First-principles data

Crystal  Symmetry  Theory  Result
tetragonal SrSiN2  #122  r2SCAN meta-GGA  band gap pressure coefficient 10.5 meV/GPa; computed bandgap volume deformation potential α_V -1.45 eV; computed logarithmic volume derivative of the minimum direct bandgap 1.25 eV; bulk modulus 138 GPa
CaLaCu2O5  P4/mmm  r2SCAN meta-GGA  V_zz at the Ca nucleus -1.41 ×10²¹ V/m²; asymmetry parameter of the electric field gradient at Ca 0.00; magnitude of e²qQ/h at the Ca site 1.39 MHz; highest-frequency Ca NQR line 0.298 MHz; V_zz at the La nucleus 1.51 ×10²¹ V/m²; asymmetry parameter of the electric field gradient at La 0.00
C13SbN2H11Br2  Cm  r2SCAN+rVV10  V_zz at the N nucleus -5.25 ×10²¹ V/m²; asymmetry parameter of the electric field gradient at N 0.09; magnitude of e²qQ/h at the N site 2.59 MHz; highest-frequency N NQR line 2.00 MHz; V_zz at the Sb nucleus -70.3 ×10²¹ V/m²; asymmetry parameter of the electric field gradient at Sb 0.06
orthorhombic HgBa2Sb2  #36  r2SCAN+rVV10  electron DOS effective mass 0.14 m0; effective density of states in the conduction band at room temperature 1.3e+18 per cm³; gap to the next-higher conduction band 0.52 eV; hole effective mass m_h* 0.34 m0; valence-band density-of-states effective mass 0.39 m0; valence-band effective DOS at room temperature 6e+18 per cm³
triclinic Mo2U4Na3CsO20  #2  r2SCAN meta-GGA  elastic stiffness C11 39.5 GPa; elastic stiffness C12 18.4 GPa; elastic stiffness C13 24.9 GPa; elastic stiffness C22 121 GPa; elastic stiffness C23 47.8 GPa; elastic stiffness C33 105 GPa
monoclinic NbCs2SeS2  #12  r2SCAN+rVV10 shifted to the HSE06 gap  n_b(589 nm) 2.11; RI at 589 nm (vibration direction 3° from a) 2.29; refractive index at 589 nm approximately along c* 2.49
orthorhombic MgBaTe2O7  #40  GW (G0W0 from r2SCAN)  computed direct band gap 4.57 eV; quasiparticle weight at the valence band maximum 0.77; quasi-particle pole strength at the conduction band bottom 0.81; computed E_g^SOC 4.55 eV; computed spin-orbit-corrected direct band-gap energy 4.57 eV
Sc6WO12  R-3  r2SCAN meta-GGA  elastic stiffness C11 277 GPa; elastic stiffness C12 138 GPa; elastic stiffness C13 118 GPa; elastic stiffness C33 326 GPa; elastic stiffness C44 100 GPa; elastic stiffness C14 -19.6 GPa
monoclinic NpY2Na3Se6  #12  r2SCAN+rVV10 shifted to the HSE06 gap  long-wavelength index of refraction 2.38; high-frequency dielectric constant 5.65; 589 nm refractive index 2.64; Δn(λ → ∞) 0.216; birefringence Δn at 589 nm 0.458; absorption threshold for vertical transitions at α = 1 μm⁻¹ 2.23 eV
TiNbCo  Cmcm  r2SCAN meta-GGA  DOS at E_F 0.46 per eV per atom
orthorhombic In3Ag2Ba  #63  r2SCAN meta-GGA  CIE 1976 lightness 83; a* (CIELAB colour) 0.00; color parameter b* -2; CIELAB chroma C* 2
cubic IrFe4V  #216  r2SCAN meta-GGA  computed band-gap energy 0.00 eV
orthorhombic Pt3YO6  #65  r2SCAN meta-GGA  ε′(633 nm) 9.0; imaginary part of the relative permittivity at 633 nm 6.5
monoclinic VP2O6  #15  r2SCAN+U  magnetic moment 0.00 μB/atom
orthorhombic CuRuLa  #74  r2SCAN meta-GGA  DOS at E_F 0.70 per eV per atom
monoclinic CsIBr4  #15  r2SCAN with spin–orbit coupling  r2SCAN band gap with spin-orbit coupling 2.06 eV